Simulation summary

With r²SCAN+rVV10 shifted to the HSE06 gap, we obtain for monoclinic CsCuIrBr$_{6}$ (space group C2, #5) a refractive index in the long-wavelength limit of 2.11, an electronic contribution to the dielectric constant of 4.47, an index of refraction at 589 nm of 2.03, a long-wavelength birefringence of 0.287, a birefringence at 589 nm of 0.192 and an E$_{onset}$ (direct absorption, α = 1/μm) of 1.47 eV.
With r²SCAN+rVV10 shifted to the HSE06 gap, we obtain for monoclinic C$_{17}$H$_{11}$IN$_{6}$ (space group Cc, #9) a refractive index in the long-wavelength limit of 1.87, an electronic contribution to the dielectric constant of 3.51, an index of refraction at 589 nm of 2.21, a long-wavelength birefringence of 0.302, a birefringence at 589 nm of 0.289 and an E$_{onset}$ (direct absorption, α = 1/μm) of 2.13 eV.
With r²SCAN+rVV10 shifted to the HSE06 gap, we obtain for monoclinic NaYAt$_{4}$ (space group P2/m, #10) a refractive index in the long-wavelength limit of 2.17, an electronic contribution to the dielectric constant of 4.72, an index of refraction at 589 nm of 2.29, a long-wavelength birefringence of 0.058, a birefringence at 589 nm of 0.078 and an Abbe's number of 12.
With r²SCAN shifted to the HSE06 gap, we obtain for monoclinic Pb$_{2}$UO$_{5}$ (space group C2/c, #15) a refractive index in the long-wavelength limit of 2.25, an electronic contribution to the dielectric constant of 5.08, an index of refraction at 589 nm of 2.34, a long-wavelength birefringence of 0.132, a birefringence at 589 nm of 0.143 and an Abbe's number of 20.
With r²SCAN+rVV10 shifted to the HSE06 gap, we obtain for C24H30Cd2N2O10 (space group P-1) a refractive index in the long-wavelength limit of 1.70, an electronic contribution to the dielectric constant of 2.90, an index of refraction at 589 nm of 1.73, a long-wavelength birefringence of 0.170, a birefringence at 589 nm of 0.188 and an Abbe's number of 36.
With r²SCAN shifted to the HSE06 gap, we obtain for AgNb2O6 (space group P21/c) a refractive index in the long-wavelength limit of 2.74, an electronic contribution to the dielectric constant of 7.53, an index of refraction at 589 nm of 2.14, a long-wavelength birefringence of 0.427, a birefringence at 589 nm of 0.124 and an E$_{onset}$ (direct absorption, α = 1/μm) of 1.94 eV.
With r²SCAN+rVV10 shifted to the HSE06 gap, we obtain for triclinic C$_{12}$H$_{9}$Cl$_{3}$INO (space group P-1, #2) a refractive index in the long-wavelength limit of 1.82, an electronic contribution to the dielectric constant of 3.31, an index of refraction at 589 nm of 1.87, a long-wavelength birefringence of 0.240, a birefringence at 589 nm of 0.270 and an Abbe's number of 22.
With r²SCAN+rVV10 shifted to the HSE06 gap, we obtain for monoclinic K$_{3}$AgNp$_{2}$S$_{6}$ (space group C2/m, #12) a refractive index in the long-wavelength limit of 2.30, an electronic contribution to the dielectric constant of 5.30, an index of refraction at 589 nm of 2.71, a long-wavelength birefringence of 0.259, a birefringence at 589 nm of 0.867 and an E$_{onset}$ (direct absorption, α = 1/μm) of 2.15 eV.
With r²SCAN shifted to the HSE06 gap, we obtain for LaCuOTe (space group P4/nmm) a refractive index in the long-wavelength limit of 2.73, an electronic contribution to the dielectric constant of 7.45, an index of refraction at 589 nm of 2.99, a long-wavelength birefringence of 0.069, a birefringence at 589 nm of 0.125 and an E$_{onset}$ (direct absorption, α = 1/μm) of 2.40 eV.
Calculations on monoclinic Cs$_{3}$CuF$_{6}$ (space group C2/m, #12) with r²SCAN shifted to the HSE06 gap yield a refractive index in the long-wavelength limit of 1.57, an electronic contribution to the dielectric constant of 2.47, an index of refraction at 589 nm of 1.60, a long-wavelength birefringence of 0.002, a birefringence at 589 nm of 0.002 and an Abbe's number of 31.
Calculations on orthorhombic Tl$_{5}$CrBr$_{8}$ (space group Cmmm, #65) with r²SCAN+U+rVV10 shifted to the HSE06 gap yield a refractive index in the long-wavelength limit of 2.02, an electronic contribution to the dielectric constant of 4.07, an index of refraction at 589 nm of 2.12, a long-wavelength birefringence of 0.047, a birefringence at 589 nm of 0.059 and an E$_{onset}$ (direct absorption, α = 1/μm) of 2.65 eV.
Calculations on monoclinic Na$_{3}$CePr$_{2}$S$_{6}$ (space group C2/m, #12) with r²SCAN+rVV10 shifted to the HSE06 gap yield a refractive index in the long-wavelength limit of 2.09, an electronic contribution to the dielectric constant of 4.36, an index of refraction at 589 nm of 2.15, a long-wavelength birefringence of 0.106, a birefringence at 589 nm of 0.123 and an E$_{onset}$ (direct absorption, α = 1/μm) of 2.96 eV.